Simulation summary

compound; symmetry; case; functional; remark; isotropic hyperfine parameter a for ²⁷Al [MHz]; axial part b of the aluminum-27 hyperfine interaction (A∥ = A_iso + 2b) [MHz]
alpha-aluminum oxide; R3̄c, rhombohedral; C(O)-N(O) complex, charge +1, spin 1, about C1 symmetry, nucleus: Al with 5 O at 1.86 to 1.98 Å and 1 N at 1.96 Å, 2.76 Å from the atom with the most spin; PBEsol on HSE06 geometries; "the ground state is unsure; the isotropic part lacks core polarization"; 42.1; 3.04
w-aluminum nitride; -; Hᵢ center, charge 0, spin 1/2, about C3v symmetry, nucleus: Al with 4 N at 1.88 to 1.90 Å, 3.96 Å from the atom with the most spin, mean of 3 alike; r²SCAN on HSE06 geometries; "this charge is never the stable one; the isotropic part lacks core polarization"; 30.0; 2.80